First-principles data

Task: estimate the hybrid DFT (HSE06) result for TaLi2SbO6 (space group Pnn2, #34).
Answer: calculated least direct gap 4.99 eV

Q: What does r2SCAN+U+rVV10 give for MnLiF4 (space group P2_1/c, #14)?
A: The volume is 11 Å³ per atom.

Q: What does DFT (r2SCAN) give for Al2NiTm5 (space group I4/mcm, #140)?
A: The density is 8.39 g/cm³, the energy above competing phases is 87 meV/atom and the states at Fermi level is 0.82 per eV per atom.

Task: estimate the r2SCAN+rVV10 result for HgTl4Te3 (space group Iba2, #45).
Answer: shear modulus 11 GPa and Young's modulus 28 GPa

Task: estimate the r2SCAN+rVV10 result for Hg2NaO2Br (space group C2/c, #15).
Answer: bulk modulus 40 GPa

Q: What does DFT (r2SCAN) give for Fe2ScSi2 (space group Pbcm, #57) (ISPIN = 1)?
A: The formation energy is -0.4 eV per atom.

Task: estimate the DFT (r2SCAN) result for InCa2Na (space group Fm-3m, #225).
Answer: formation energy -0.3 eV per atom

Q: What does the learned potential PET-OMATPES, at its own relaxed structure and not DFT's give for Ni2Si9C8 (space group I-4m2)?
A: The volume in a learned potential, at its own relaxed structure is 10.42 Å³ per atom, the formation energy in a learned potential, at its own relaxed structures is -0.187 eV per atom and the energy above rivals in a learned potential, at its own relaxed structures is 154 meV per atom.

Task: estimate the DFT (r2SCAN) result for SnV2TiH2 (space group Ama2, #40).
Answer: formation energy -0.3 eV per atom

Task: estimate the hybrid DFT (HSE06) result for AlSrLiAs2 (space group Pmc2_1, #26).
Answer: calculated least direct gap 1.32 eV

Task: estimate the r2SCAN+rVV10 result for MnCuSe2 (space group Pna2_1, #33).
Answer: formation energy -0.5 eV per atom

Task: estimate the DFT (r2SCAN) result for AlIr2Mn2 (space group P4/mmm, #123).
Answer: largest atomic moment 3.85 μB, magnetisation 0.02 T, size of the spin polarisation at Fermi level 2 % and lead of parallel spins over the best other order -195 meV per magnetic atom

Q: What does DFT (r2SCAN) give for Fe4ErP2 (space group P4_2/mnm, #136) (ISPIN = 1)?
A: The shear modulus is 120 GPa and the Young's modulus is 305 GPa.

Task: estimate the HSEsol result for CuZnBS3 (space group Cc).
Answer: calculated band gap 2.8 eV

Q: What does DFT (r2SCAN) give for AuKC2 (space group P4/mmm, #123)?
A: The calculated least direct gap is 2.21 eV.

Task: estimate the DFT (r2SCAN) result for Co4LuLaB4 (space group P4/mmm, #123).
Answer: formation energy -0.5 eV per atom